Calculated properties

We ran DFT-r2SCAN on GaAl7Sb8 (space group P3m1) and found that its hole mass (harmonic mean over directions) is 0.211 m_e.